## Bi1 Sb1 Zr6 (Pm-3, cubic), neutral antimony vacancy (VSb), 32-atom host supercell, chemical potentials taken from the elemental phases
r2SCAN+SOC results
remark: doubtful: it includes the strain energy of another functional's geometry
E_form: 4.64 eV

## Cu4 Ni1 (I4/mmm, tetragonal), (101) facet, d_slab = 9.9 Å
r²SCAN results
E_surf: 2.03 J/m²

## Ag3 Ca2 O6 Ru1 (C2/m, monoclinic), zinc incorporated on the silver sublattice (ZnAg) (3-fold site), 1 of 9 replaced
r2SCAN+D3(BJ) results
remark: not the ground state
net spin magnetic moment per cell: 8 Bohr magnetons
largest atomic spin magnetic moment: 1.723 Bohr magnetons

## sodium aluminum hexafluoride (Na3AlF6) (P2_1/c, monoclinic), germanium incorporated on the aluminum sublattice (GeAl), 1 of 4 replaced
PBEsol results
net spin magnetic moment per cell: 1 Bohr magnetons
largest atomic spin magnetic moment: 0.279 Bohr magnetons

## NiTi (P31m)
r²SCAN results
E_f: -0.38 eV/atom
experiment: NiTi (phase not stated): formation enthalpy -0.345 eV/atom (298 K)

## Al2 Co3 Cu1 (P3m1, trigonal)
PET-OMat-S (machine-learned potential) results
remark: without LO-TO splitting
highest phonon wavenumber at q = 0 (without LO–TO splitting): 334 cm^-1

## Ga3PAs2 (C2), (100) surface, 17.8 Å film
r²SCAN results
average nearest-neighbor distance ⟨dNN⟩: 2.388 angstrom
film thickness (nucleus to nucleus): 16.42 angstrom
smallest interatomic separation: 2.322 angstrom

## zinc telluride (ZnTe) (P6_422, hexagonal), arsenic incorporated on the zinc sublattice (AsZn), 1 of 12 replaced
HSE06 results
a-axis lattice constant: 4.306 angstrom
lattice constant c: 9.875 angstrom
mean dopant-site bond length (CN = 4): 2.869 angstrom
change in average atomic volume: 1.499 %

## HfSnSe2Te2 (P3m1), I substituting for Te (next to 3 Sn), 1 in 8
rev-vdW-DF2 results
ΔE_sub: -0.93 eV

## F2 Mn1 O1 (P2_1/c, monoclinic), (010) facet, d_slab = 7.4 Å
PBEsol results
electron work function: 5.89 eV

## Al1 B1 Nb4 (P4/mcc, tetragonal), neutral niobium vacancy (VNb), 24-atom host supercell, chemical potentials taken from the elemental phases
SevenNet-0 (machine-learned potential) results
E_form: 2.74 eV

## ordered Nb5Mo0.5W0.5 (C2/m, monoclinic)
WC results
DOS within ~0.4 eV of EF: 1.179 states/eV per atom

## HfRh4Ga3 (P4/mmm), neutral Rh-on-Ga antisite (site 1 of 3), 32-atom cell, from the pure elements
HSE06 results
remark: doubtful: it includes the strain energy of another functional's geometry
E_form: 2.27 eV

## Ca2LaRh (Cmcm), (110) surface, 7.5 Å film
PBEsol results
E_surf: 0.87 J/m²

## Pd1 Pt5 (P4/mmm, tetragonal)
GAM results
DOS within ~0.4 eV of EF: 1.656 states/eV per atom

## La2 Mg1 Sn8 (P4/mmm, tetragonal), neutral tin vacancy (VSn) (site 2 of 3), 33-atom host supercell
HSE06 results
DOS within ~0.4 eV of EF: 0.459 states/eV per atom

## ordered CdS0.2Se0.6Te0.2 (R3m, rhombohedral)
PBEsol results
remark: without LO-TO splitting
highest phonon wavenumber at q = 0 (without LO–TO splitting): 270 cm^-1

## Ni5 Pd1 Pt4 (P4/mmm, tetragonal)
r²SCAN results
total magnetic moment per atom: 0.64 μ_B/atom

## Cs2PdTe2 (Immm), (010) surface, 8.2 Å film
HSE06 results
calculated Eg (direct): 1.922 eV

## Ag3CuAl2 (P4mm), (110) surface, 10.7 Å film
GAM results
remark: doubtful: it includes the strain energy of another functional's geometry
E_surf: 1.15 J/m²

## Ag1 Cs1 Na2 O2 (Fmmm, orthorhombic)
DD-RSH-CAM results
absorption edge at α = 10 μm⁻¹: 5.186 eV
589 nm reflectivity: 8.948 %
index of refraction at 589 nm: 1.854
k at 589 nm: 0.000
index of refraction at 193 nm: 2.413
k at 193 nm: 0.716

## As1 O4 Ru1 (I4_1md, tetragonal), neutral arsenic vacancy (VAs), 24-atom host supercell, chemical potentials taken from the elemental phases
WC results
E_form: 2.84 eV

## ordered W2.5Mo2.5Ge3 (P1, triclinic)
PBEsol results
DOS within ~0.4 eV of EF: 0.641 states/eV per atom

## Ba4 La1 O12 Sn3 (Im-3m, cubic), neutral barium vacancy (VBa), 40-atom host supercell, chemical potentials taken from the elemental phases
vdW-DF results
E_form: 8.89 eV